Ba2CN2BrI (Cm), at 3 GPa / PBEsol / lowest optical-branch frequency at the BZ center (negative for an imaginary mode): 60.07 cm⁻¹ / average electronic part of the relative permittivity: 3.930 / direction-averaged n(0): 1.982
Ca4TeSF4 (C2/m) / PBEsol / lowest optical-branch frequency at the BZ center (negative for an imaginary mode): 56.09 cm⁻¹ / average electronic part of the relative permittivity: 3.803 / direction-averaged n(0): 1.950
Ti2HfS6 (P-31m), on the lattice of HfNb2S6 / rVV10 / lowest optical-branch frequency at the BZ center (negative for an imaginary mode): 50.69 cm⁻¹
CuO (P42/mmc) / CHGNet 0.3.0 (machine-learned potential) / lowest optical-branch frequency at the BZ center (negative for an imaginary mode): 128.0 cm⁻¹